Q: What does r2SCAN give for an interstitial B atom (B_i) in wurtzite GaN (P63mc) (q = +1)?
A: The nearest-neighbor B–N distance is 1.28 Å, the spring constant for stretching between boron and the closest nitrogen atom is 67.2 eV/Å², the nearest-neighbor B–Ga distance is 1.93 Å, the spring constant for stretching between boron and the closest gallium atom is 15.9 eV/Å², the interatomic distance r between B and its 2nd–4th closest Ga atoms is 2.47 Å and the bond-stretching force constant between boron and each of its 2nd to 4th closest gallium atoms is 2.6 eV/Å².